(2 0 -1) monoclinic Pt5B2 surface (space group C2/c) by r²SCAN+rVV10 => surface energy σ 1.8 J m⁻²
(20-21) hexagonal SrPt3Cu2 surface (space group P6/mmm) by r2SCAN => surface energy σ 1.5 J m⁻²
(1 1 0) chalcopyrite MgGeP2 surface by r²SCAN+rVV10 => surface energy σ 0.9 J m⁻²
Rb3InBi2 (space group Ibam), (110) surface by r²SCAN+rVV10 => surface energy σ 0.3 J m⁻²